Formula	Case	Method	Remark	Result
reconstructed clean β-Si3N4(0001) surface after adsorption of 0.7 HF molecules per nm²	reaction HF(g) → HF(surface, split or whole), A = 1.50 nm² per surface cell	RPBE//r²SCAN+rVV10	not checked against measurements; its edge-sharing tetrahedra may be unusually reactive	average ΔE of reaction over the coverage range from zero to the present coverage -3.62 eV
4H-SiC(0001):H (1 ML H on the top Si layer) after substitution of 9.2 H nm⁻² by Br	reaction H(surface) + 1/2 Br2(g) → Br(surface) + 1/2 H2(g), A = 0.98 nm² per surface cell	rev-vdW-DF2//r²SCAN+rVV10	r2SCAN+rVV10 missed its lab check on metals; a rebuilt layer, which a real surface needn't reach; on the hexagonally stacked one of this polytype's two terraces	average ΔE of reaction over the coverage range from zero to the present coverage -0.75 eV
rearranged form of bare C54-TiSi2(001), after adsorbing 11.5 I per nm²	reaction 1/2 I2(g) → I(surface), 1.57 nm² cell	r²SCAN+rVV10	not checked against measurements; a rebuilt layer, which a real surface needn't reach	average ΔE of reaction over the coverage range from zero to the present coverage -1.28 eV; coverage-averaged reaction energy, 7.7 nm⁻² → this coverage -0.61 eV
rearranged form of hydroxylated tetragonal SrTiO3(001), SrO-ended, with OH that bridge two Sr and lattice OH, after replacing 5.0 OH per nm² by Cl	reaction OH(surface) + 1/2 Cl2(g) → Cl(surface) + 1/2 O2(g) + 1/2 H2(g), 1.21 nm² cell	r²SCAN+rVV10	not checked against measurements; a rebuilt layer, which a real surface needn't reach	average ΔE of reaction over the coverage range from zero to the present coverage 0.74 eV
Rh(111) surface carrying 16.1 adsorbed fluorine atoms per nm², with no termination before adsorption	reaction 1/2 F2(g) → F(surface), A = 0.75 nm² per surface cell	r²SCAN+rVV10	this method missed its lab check; a rebuilt layer, which a real surface needn't reach; r2SCAN+rVV10's magnetism here may be an artefact	average ΔE of reaction over the coverage range from zero to the present coverage -2.46 eV; coverage-averaged reaction energy, 12.1 nm⁻² → this coverage -2.07 eV
initially bare hexagonal La2O3(0001), after replacing 1.7 O per nm² by 2 Cl each	reaction O(surface) + Cl2(g) → 2 Cl(surface) + 1/2 O2(g), 1.20 nm² cell	r²SCAN+rVV10	not checked against measurements	average ΔE of reaction over the coverage range from zero to the present coverage -2.14 eV
initially bare Nb(110), after adsorbing 1.1 O per nm²	reaction 1/2 O2(g) → O(surface), 0.92 nm² cell	RPBE//r²SCAN+rVV10	r2SCAN+rVV10 missed its lab check	average ΔE of reaction over the coverage range from zero to the present coverage -4.42 eV
initially bare bixbyite Y2O3(111), after replacing 6.2 O per nm² by 2 Br each	reaction O(surface) + 2 HBr(g) → 2 Br(surface) + H2O(g), 1.94 nm² cell	RPA@PBEsol//r²SCAN+rVV10	not checked against measurements; a rebuilt layer, which a real surface needn't reach	average ΔE of reaction over the coverage range from zero to the present coverage -1.95 eV
Ge(100)-(2×1) with one OH and one H on each dimer, all OH on the same side of the dimer row, after replacing 1.6 OH per nm² by Cl	reaction OH(surface) + 1/2 Cl2(g) → Cl(surface) + 1/2 O2(g) + 1/2 H2(g), A = 1.28 nm² per surface cell	r²SCAN+rVV10	this method missed its lab check on metals	average ΔE of reaction over the coverage range from zero to the present coverage 0.91 eV
(111) surface of CoSi2, terminated by a Si-Co-Si trilayer and initially bare, after adsorbing 8.2 Br per square nanometre	reaction Br(g) → Br(surface), A = 1.10 nm² per surface cell	r²SCAN+rVV10	not checked against measurements	average ΔE of reaction over the coverage range from zero to the present coverage -3.13 eV
(1-102)-oriented α-Al2O3 with 6.6 HF/nm² adsorbed on a previously adsorbate-free surface	reaction HF(g) → HF(surface, split or whole), A = 1.22 nm² per surface cell	rev-vdW-DF2//r²SCAN+rVV10	not checked against measurements	average ΔE of reaction over the coverage range from zero to the present coverage -2.03 eV; coverage-averaged reaction energy, 4.1 nm⁻² → this coverage -1.90 eV
Pd(111) surface carrying 15.3 adsorbed bromine atoms per nm², with no termination before adsorption	reaction 1/2 Br2(g) → Br(surface), A = 0.79 nm² per surface cell	RPBE//r²SCAN+rVV10	r2SCAN+rVV10 missed its lab check; a rebuilt layer, which a real surface needn't reach; its electronic state is in doubt; r2SCAN+rVV10's magnetism here may be an artefact	average ΔE of reaction over the coverage range from zero to the present coverage -0.56 eV; coverage-averaged reaction energy, 11.5 nm⁻² → this coverage -0.35 eV
ZrN(100) slab, initially bare, with O surface coverage of 14.3 atoms per square nanometre	reaction H2O(g) → O(surface) + H2(g), A = 0.84 nm² per surface cell	rev-vdW-DF2//r²SCAN+rVV10	not checked against measurements; a rebuilt layer, which a real surface needn't reach; the slab may be too thin	average ΔE of reaction over the coverage range from zero to the present coverage -1.15 eV
diamond(111), with one H on each top C atom, after replacing 4.6 H per nm² by F	reaction H(surface) + HF(g) → F(surface) + H2(g), A = 0.88 nm² per surface cell	rev-vdW-DF2//r²SCAN+rVV10	r2SCAN+rVV10 missed its lab check on metals	average ΔE of reaction over the coverage range from zero to the present coverage 0.65 eV; coverage-averaged reaction energy, 1.1 nm⁻² → this coverage 0.66 eV
W(110) surface carrying 7.1 adsorbed sulfur atoms per nm², with no termination before adsorption	reaction S(g) → S(surface), A = 0.85 nm² per surface cell	RPBE//r²SCAN+rVV10	r2SCAN+rVV10 missed its lab check	average ΔE of reaction over the coverage range from zero to the present coverage -5.51 eV
OH-capped Si(111) with 5.2 OH per nm² swapped for F (one OH on every top Si before exchange)	reaction OH(surface) + 1/2 F2(g) → F(surface) + 1/2 O2(g) + 1/2 H2(g), A = 1.15 nm² per surface cell	HSE06//r²SCAN+rVV10	r2SCAN+rVV10 missed its lab check on metals	average ΔE of reaction over the coverage range from zero to the present coverage -0.62 eV